Computed values

GLLB-SC gives zinc aluminum zirconium nitride (ZnAl2ZrN4) (Pm) (at 3 GPa) an electron effective mass of 0.37 electron masses.

DFT-PBE gives BaSnTi2O6 (Amm2) an electron effective mass of 1.04 electron masses.

DFT-PBEsol predicts that ordered Sn0.5Ge0.5N (Ima2) (+1.5% biaxial strain in the (001) plane, other dimensions held) has an electron effective mass of 0.26 electron masses.

DFT-PBEsol predicts that Mg2Ge2N3Cl3 (R3) has an electron effective mass of 0.38 electron masses.

PBEsol+D3(BJ) predicts that LaSO (Cmce) (-0.75% uniaxial strain along [100]) has an electron effective mass of 0.63 electron masses.

revPBE predicts that ordered Sc0.25Ga0.25Al0.5N (P3m1) has an electron effective mass of 0.27 electron masses.

DFT-PBE predicts that ZrSi5C6 (P3m1) has an electron effective mass of 0.33 electron masses.

DFT-PBEsol gives B6N5P (R3) (-3.6% biaxial strain in the (0001) plane, other dimensions held) an electron effective mass of 0.39 electron masses.